## HfTa2SiC4 in R3m
r²SCAN-L results
remark: doubtful: the average over energy may be far from the value at the Fermi level itself, and can even change the other way
density of states N(E) averaged over approximately E_F ± 0.2 eV: 0.177 states/eV per atom

## BaIrPb in P4/nmm, 4 GPa
LDA results
density of states N(E) averaged over approximately E_F ± 0.2 eV: 0.700 states/eV per atom

## Nb8Fe in Fmmm, 4 GPa
LDA results
density of states N(E) averaged over approximately E_F ± 0.2 eV: 0.975 states/eV per atom

## tetragonal dimolybdenum boride in I4/mcm
LDA results
density of states N(E) averaged over approximately E_F ± 0.2 eV: 0.720 states/eV per atom

## RhPd4Zn5 in P4/mmm
HSE06 results
density of states N(E) averaged over approximately E_F ± 0.2 eV: 0.189 states/eV per atom

## V4Cr in R-3m, -3% [0001] uniaxial strain, lateral dimensions fixed
LDA results
density of states N(E) averaged over approximately E_F ± 0.2 eV: 1.417 states/eV per atom

## CrFe5Al4 in P4/mmm
PBEsol results
remark: doubtful
density of states N(E) averaged over approximately E_F ± 0.2 eV: 1.009 states/eV per atom
spin polarization P close to the Fermi level: -51.01 %

## Mn2FeGa in P4/mmm
MS2 results
density of states N(E) averaged over approximately E_F ± 0.2 eV: 0.699 states/eV per atom
mean Fermi speed: 2.754 10⁵ m/s
spin polarization P close to the Fermi level: -12.98 %
largest on-site spin moment: 2.384 Bohr magnetons

## Nb3Co2PtSi3 in P3m1
LAK results
density of states N(E) averaged over approximately E_F ± 0.2 eV: 0.291 states/eV per atom
spin polarization P close to the Fermi level: 90.98 %
largest on-site spin moment: 1.263 Bohr magnetons

## YOs2Ge2 in I4/mmm
LDA results
density of states N(E) averaged over approximately E_F ± 0.2 eV: 0.601 states/eV per atom

## HfTi3CrC5 in R3m, -2.25% isotropic strain within the (0001) plane
LDA results
density of states N(E) averaged over approximately E_F ± 0.2 eV: 0.281 states/eV per atom

## Nb6FeSb2 in P-62m, at the lattice parameters of Zr6FeSb2
r2SCAN results
density of states N(E) averaged over approximately E_F ± 0.2 eV: 0.828 states/eV per atom

## CrFe2Cu in I4/mmm
r2SCAN results
remark: doubtful
density of states N(E) averaged over approximately E_F ± 0.2 eV: 0.617 states/eV per atom
mean Fermi speed: 3.242 10⁵ m/s
spin polarization P close to the Fermi level: -52.54 %
G_H: 79.69 GPa
Hill Young's modulus E_H: 200.0 GPa
elastic constant C11: 206.0 GPa

## NbNi3 in Pmmn, under +0.75% shear between [010] and [100]
LDA results
density of states N(E) averaged over approximately E_F ± 0.2 eV: 0.651 states/eV per atom

## Fe3Pd in Pmmn
r2SCAN results
density of states N(E) averaged over approximately E_F ± 0.2 eV: 0.652 states/eV per atom
spin polarization P close to the Fermi level: -61.45 %
largest on-site spin moment: 3.190 Bohr magnetons

## Cu2TiN2 in P-3m1
LDA results
density of states N(E) averaged over approximately E_F ± 0.2 eV: 0.149 states/eV per atom